First-principles data

According to HSE06 with spin–orbit coupling, conduction electrons in stillwellite-type BO₅PPb has a (S²σ/τ)_max at room temperature of 8.5 ×10¹⁰ W/(m K² s), a (S²σ/τ)_max at T = 600 K of 13 ×10¹⁰ W/(m K² s) and a (S²σ/τ)_max at T = 900 K of 14 ×10¹⁰ W/(m K² s).
According to r²SCAN+rVV10, STe (P1) has a frequency of the highest phonon mode of 422 cm⁻¹, a highest zone-center longitudinal optical phonon frequency of 422 cm⁻¹, a mean vibrational frequency of 154 cm⁻¹, a θ_D (from mean phonon frequency) of 296 K, a widest phononic band gap of 110 cm⁻¹ and a zero-point energy of 28.7 meV atom⁻¹.
At the DFT (r2SCAN) level, PdRuY₂ (P4/mmm) shows an electron–phonon coupling constant λ of 0.14, a percentage of the electron-phonon coupling constant λ from the three lowest branches of 27 %, a T_c of 0.00 K, a T_c (anisotropic) of 0.00 K, a phonon-enhanced Sommerfeld coefficient of 4.1 mJ/(K² mol of formula units) and a density of states at the Fermi level for both spins of 0.38 per eV per atom.
According to HSE06 with spin–orbit coupling, holes in Ba3ZnON2 (P4/mmm) has a (S²σ/τ)_max at room temperature of 20 ×10¹⁰ W/(m K² s), a (S²σ/τ)_max at T = 600 K of 58 ×10¹⁰ W/(m K² s) and a (S²σ/τ)_max at T = 900 K of 86 ×10¹⁰ W/(m K² s).